Q: What does r²SCAN+rVV10 give for a free-standing (111) slab of polar orthorhombic (Pca21) Hf₀.₅Zr₀.₅O₂ with 6 cation layers (polar axis c, Hf and Zr in alternate planes, with 1 × (OH⁻ added on the positive face and H⁺ added on the negative face), doped with 1 Ti for Hf per 45 Å² cell, dopants in the outermost cation layer at the polarization's negative face) (remark: not checked against measurements)?
A: The ⟨ECoN⟩ of Ti is 5.3, the mean Ti bond distance is 1.975 angstrom, the average Bader effective charge of Ti is 2.31 e and the change in bond vectors far from the dopant atoms (mean) is 0.00 angstrom.

Task: estimate the HSE06//r²SCAN+rVV10 result for Ge(100)-(2×1):Cl (one Cl on each dimer atom) with 3.1 Cl per nm² replaced by F (1.28 nm² cell) (remark: r2SCAN+rVV10 missed its lab check on level shifts).
Answer: change in vacuum level on surface modification, aligned to the potential in the slab interior 0.34 eV

Task: estimate the RPBE//rev-vdW-DF2 result for CHNH₂_ads → CNH₂_ads + H_ads on silicon-terminated Mo₅Si₃(110) (remark: not checked against measurements).
Answer: reaction energy at infinite separation of the adsorbed species -0.50 eV

Task: estimate the r²SCAN result for He migration by the interstitial mechanism in CuAu-I ordered InGaAs2 in P-4m2 (an ordered alloy, path: the lowest for long-range travel within one plane, charge 0) (remark: not checked against measurements).
Answer: diffusion barrier 0.48 eV

Q: What does HSE06-D3(BJ)//r²SCAN+rVV10 give for the reaction (O)2GaMe* + H2O → (O)2Ga(OH)* + CH4 (co-reactant's ligand exchange; following O-H* + GaMe3 → O-GaMe2* + CH4 and then O-H* + O-GaMe2* → (O)2GaMe* + CH4; the grafted Ga is bonded to two O of the surface) on OH-terminated amorphous SiO₂ (4.1 OH nm⁻²) (1.45 nm² cell) (remark: not checked against measurements; one patch of a glass that a learned potential made)?
A: The binding energy of the reactant to the surface (negative if bound) is -1.00 eV, the energy of the separated products relative to the separated reactants is -0.47 eV, the ΔE_rxn from separated reactants to products still adsorbed on the surface is -0.63 eV and the energy of desorption of the volatile reaction product is 0.16 eV.

Q: What does HSE give for the C vacancy (V_C) near the SiO₂/4H-SiC(1-100) interface (5.6 Å into the 4H-SiC from interface 1, at a site bonded to 4 Si) (remark: one site in one model; shallow levels aren't counted)?
A: The stable defect charge in the n-type limit (EF = E_CBM) of 4H-SiC is -2 e.

Q: What does r²SCAN ΔSCF on HSE06 geometries give for an O atom (bonded to 1 H at 1.00 Å and 2 Al at 1.78 to 1.86 Å; bonded to the added H; 1.9 Å into the amorphous Al2O3 from the interface) at an O vacancy with added 2 H (charge +4; 0.4 Å into the amorphous Al2O3 from the interface) in a stack of amorphous Al2O3 on amorphous InGa3Zn2O8 (remark: atoms' shifts narrowly missed their lab check; one small model of the interface; includes a wider rearrangement of the stack; an unsure alignment; the passivant doesn't stay bonded at the defect)?
A: The oxygen 1s binding energy minus its average over the interior of the amorphous Al₂O₃ lacking the defect is 2.33 eV.

Task: estimate the rev-vdW-DF2 result for atomic Cu adsorbed on Al/Cu-terminated θ-CuAl2(101) (remark: this method missed its lab check).
Answer: formation energy relative to the Cu bulk phase 0.00 eV

Task: estimate the ωB97X-D3(BJ) result for the gas-phase protolysis Ru(MeCp)2 + N2H4 → Ru(NH2NH)(MeCp) + MeCpH (MeCpH: 1-methylcyclopentadiene).
Answer: entropy of activation at 298 K and 1 bar (singlet pathway, from separated reactants) -171.2 J/(mol K) and ΔZPE‡ (singlet, relative to separated reactants) -9.8 kJ mol⁻¹

Task: estimate the HSE06 on r²SCAN geometries result for an O atom (bonded to 1 In, 2 Ga and 1 Zn; 2.99 Å from the defect) at an O vacancy holding two H (charge 0; as two H on metals; the missing O was bonded to 3 In and 1 Zn; nearest metals Zn at 2.3 Å, In at 2.3 Å, In at 2.4 Å, In at 2.5 Å and In at 3.0 Å) in amorphous In-Ga-Zn oxide (In:Ga:Zn = 1:3:6) (remark: such values missed their lab check; a learned potential made the glass).
Answer: ¹⁷O quadrupolar coupling constant C_Q -2.17 MHz

Q: What does PBE0-D3(BJ)//ωB97X-D3(BJ) give for the gas-phase ligand exchange Cu(dmap)2 + AlCl3 → Cu(dmap)Cl + Al(dmap)Cl2 (dmap: 1-dimethylamino-2-propoxide) (remark: not checked against measurements)?
A: The enthalpy of reaction at 298 K is -127.1 kJ mol⁻¹.

Q: What does r²SCAN give for an O atom (bonded to 4 In at 2.10 to 2.26 Å) in amorphous oxide with a metal composition of In:Ga:Zn = 3:1:1 (defect-free, quenched sample 6) (remark: such values missed their lab check; a learned potential made the glass)?
A: The ¹⁷O quadrupolar coupling constant C_Q is 1.97 MHz and the quadrupolar asymmetry parameter ηQ is 0.30.

Task: estimate the HSE06-D3(BJ)//r²SCAN+rVV10 result for the reaction O-H* + Ti(OiPr)4 → O-Ti(OiPr)3* + iPrOH (first ligand exchange) on hydroxylated wurtzite ZnO(0001), with 5.6 bridging OH per nm² (1.08 nm² cell) (remark: r2SCAN+rVV10 missed its lab check on barriers; crowded by its periodic images; the polar slab has an unscreened field).
Answer: Ea (relative to the adsorbed state) 0.82 eV, apparent barrier referenced to separated reactants -1.92 eV and reverse reaction barrier relative to the adsorbed product state 0.22 eV

Q: What does HSE give for Al_Zr–Al_Zr in monoclinic ZrO₂ in P2₁/c (charge -1, spin 1/2, about C1 symmetry, nucleus: O with 1 Al at 1.84 Å and 2 Zr at 2.19 to 2.23 Å, 2.4 Å from the atom with the most spin) (remark: this charge is never the stable one)?
A: The ¹⁷O principal hyperfine coupling constant (smallest in magnitude) is -11.1 MHz, the principal component of A(¹⁷O) with the second-largest magnitude is -11.5 MHz, the ¹⁷O principal hyperfine coupling constant (largest in magnitude) is -99.4 MHz and the core-polarization contribution to the ¹⁷O isotropic hyperfine coupling constant is 24.8 MHz.

Q: What does PW6B95-D3(BJ)//ωB97X-D3(BJ) give for the gas-phase oxidative addition Cu(hfac) + CH3CH2I → Cu(C2H5)(hfac)I (hfac: hexafluoroacetylacetonate) (remark: the same calculation in ωB97M-V missed its lab check on transition metals' reaction enthalpies; a species has a lower, rearranged form)?
A: The enthalpy of reaction at 298 K is -54.4 kJ mol⁻¹.

Q: What does HSE06 ΔSCF on r²SCAN geometries give for Ga_Si–Cᵢ in 4H-SiC (4H polytype, charge +1, on the Si site with 4 C at 1.89 to 1.90 Å and the C site with 4 Si at 1.89 Å, atom: C with 1 C at 1.25 Å, 1 Si at 1.80 Å and 1 Ga at 2.07 Å, part of the defect) (remark: such values missed their lab check)?
A: The C 1s XPS chemical shift vs. the mean of all carbon sites in the defect-free crystal is 2.33 eV.

Task: estimate the one-shot HSE06 on r²SCAN+rVV10 orbitals and geometries result for a free-standing (-111) film of 6 cation layers cut from monoclinic (P21/c) Hf0.5Zr0.5O2 (Hf and Zr in alternate planes, 2×1 cell, bare, doped with 1 Si for Hf per 88 Å² cell, dopants in the outermost cation layer) (remark: not checked against measurements; the k-mesh can miss a band edge).
Answer: dopant-side surface ionization potential 8.01 eV, E_vac − E_VBM at the far surface 7.59 eV, χ (dopant-side surface) 2.84 eV, electron affinity (EA) at the face farther from the dopants 2.42 eV and computed energy gap (counting any surface states) 5.16 eV

Q: What does rev-vdW-DF2 give for SiF₂CH₃ on the mixed cobalt/silicon-terminated CoSi₂ (110) surface?
A: The minimum adsorbate–surface Si–Co distance is 2.29 angstrom, the C–H bond distance in the adsorbate is 1.10 angstrom, the C–Si bond distance in the adsorbate is 1.87 angstrom and the Si–F bond distance in the adsorbate is 1.63 angstrom.

Q: What does PBEsol ΔSCF on r²SCAN geometries give for Cu on Si's site in Si2N2O in Cmc21 (charge -3, atom: N with 2 Si at 1.62 to 1.63 Å and 1 Cu at 1.95 Å, 2.0 Å from the defect) (remark: such values missed their lab check)?
A: The N 1s BE shift vs. pristine crystal is -3.70 eV.

Q: What does r²SCAN give for the junction of two (111)-oriented face-centered cubic rhodium crystals separated by 4 atomic planes of (110)-oriented body-centered cubic niobium (listed from the bottom up, matched at 11:9:11 surface cells, strained by up to 0.4%, each crystal's close-packed rows turned from the last one's by 5° then 5°, the two leads aligned) (remark: an idealized interface)?
A: The net Bader charge of the lower Rh normalized to interface area is -5.9 e/nm², the areal Bader charge density of the Nb is 11.8 e/nm² and the Q_Bader/A of the upper Rh is -5.9 e/nm².

Q: What does r²SCAN + Landauer transport give for the Ti-substituted Σ5 (210)[001] STGB (Al site) of CsCl-type NiAl (1.36 solute atoms per nm²) (remark: this method missed its lab check on pure metals' clean boundaries; may not be converged)?
A: The solute-induced increase in specific grain boundary resistance is 0.089 fΩ m², the specific resistance is 0.906 fΩ m², the R̄ is 48.0 % and the ballistic Landauer conductance per unit area is 0.5294 ×10¹⁵ S/m².

Task: estimate the r²SCAN+rVV10 result for a single Rh adatom at a close-packed step of Ni(100) (remark: this method missed its lab check on barriers).
Answer: hop barrier on the terrace at the top of the step 0.927 eV, Ea for hopping along the step foot 0.559 eV, descent saddle-point energy for the hop mechanism, relative to the upper-edge adsorption site 1.518 eV, additional step-edge barrier for hopping down, taken as descent saddle energy minus terrace saddle energy 0.693 eV, Ea for step descent by exchange (initial state at the upper step edge) 0.823 eV and ES barrier for descent by exchange, E_saddle(step) − E_saddle(terrace) -0.002 eV

Task: estimate the optB88-vdW//rev-vdW-DF2 result for Al(N(CH₃)₂)2Cl* decomposition to Al(N(CH₃)₂)2* + Cl* on the Al termination of Ni₂Al₃(10-11) (remark: the same calculation in rev-vdW-DF2 missed its lab check).
Answer: Ea from the adsorbed reactant 1.02 eV and transition-state level on the energy profile, with the gas-phase reactant as zero -2.46 eV

Task: estimate the RPBE//rev-vdW-DF2 result for hydrogen loss from adsorbed CH₃CH₂I (CH₃CH₂I* → CH₂CH₂I* + H*) on the Ir(111) slab carrying 1.9 preadsorbed C5H4Me groups per nm² (1.61 nm² cell) (remark: not checked against measurements).
Answer: reaction energy at infinite separation of the adsorbed species 0.40 eV

Q: What does PBEsol on r²SCAN+rVV10 geometries give for a shorted capacitor of wurtzite Zn0.67Mg0.33O (0001) between Cu(111) electrodes (8 cation planes thick, ordered alloy with zigzag chains of the rarer cation, fcc Cu strained to fit the film, abrupt single-domain model) (remark: the same calculation in r2SCAN+rVV10 missed its lab check; a band edge is near the Fermi level in r2SCAN+rVV10, so carriers may spill into the film; includes any change in the interface's bonding)?
A: The switching-induced shift of the electron injection barrier (P away from minus toward the electrode) is -0.29 eV.

Task: estimate the PBEsol on HSE06 geometries result for the point defect Sc_Hf in zircon-type HfSiO₄ (charge 0, spin 1/2, about C1 symmetry, nucleus: O with 1 Si at 1.63 Å, 1 Sc at 2.17 Å and 1 Hf at 2.20 Å, 2.62 Å from the atom with the most spin) (remark: a lower, rearranged state exists; the sign means little, as η is near 1).
Answer: ¹⁷O quadrupolar coupling constant CQ 2.79 MHz

Q: What does LAK on r²SCAN geometries give for an O atom (bonded to 4 Zn; 3.85 Å from the defect) at interstitial H (charge -1; as H on metal; nearest metals Zn at 1.6 Å, Zn at 1.7 Å, Zn at 2.7 Å, Zn at 2.9 Å and Zn at 3.0 Å) in amorphous Ga-Zn-O with Ga:Zn = 1:5 (remark: such values missed their lab check; a learned potential made the glass; usually not the lowest form at this charge; includes a lasting rearrangement of the glass)?
A: The ¹⁷O quadrupolar coupling constant C_Q is -2.73 MHz.

Q: What does PBEsol (partly with r²SCAN force constants) + T-matrix and Boltzmann transport give for a vanadium-for-Al substitution in alpha-Al₂O₃ (charge +2, no free-carrier scattering, 1e20 defects/cm³, averaged over directions) (remark: the same calculation in r2SCAN missed its lab check on dopants that give free carriers)?
A: The LTC at 300 K with the defect modelled solely by its mass difference ΔM is 34.4 W/m·K.

Task: estimate the ωB97M-V//ωB97X-D3(BJ) result for the gas-phase ligand exchange SiCl(CH2CH3)2(CH3) + Zn(C2H5)2 → SiCl(CH2CH3)3 + Zn(C2H5)(CH3).
Answer: Eckart tunnelling factor κ at 100 °C for the highest TS 1, Eckart tunnelling factor κ at 200 °C for the highest TS 1, Eckart tunnelling factor κ at 300 °C for the highest TS 1 and Eckart tunnelling factor κ at 400 °C for the highest TS 1

Task: estimate the ωB97M-V//ωB97X-D3(BJ) result for the dissociation of gas-phase TeH(NiPr₂)⁺ into Te(NiPr₂)⁺ and H (remark: not checked against measurements; a ground state's spin is unsure; spin-contaminated; the ion is at best metastable).
Answer: ΔE of dissociation at 0 K 2.47 eV

Task: estimate the r²SCAN on HSE06 geometries result for N on O's site in bixbyite In2O3 in Ia-3 (charge +2, spin 1/2, about C1 symmetry, nucleus: O with 4 In at 2.16 to 2.23 Å, 2.71 Å from the atom with the most spin).
Answer: ¹⁷O quadrupolar coupling constant CQ 1.49 MHz and Voronoi atomic spin population ρ 0.050 electrons

Q: What does r²SCAN+rVV10 give for the removal of one surface atom as Si(g) on Si(100)-p(2×2) + 6.8 N/nm², adsorbed on the bare buckled-dimer surface (1.18 nm² cell) (remark: not checked against measurements; a rebuilt layer, which a real surface needn't reach; an upper bound)?
A: The E_rem, lowest value among the sites found, any ligands sourced from the surface is 5.11 eV.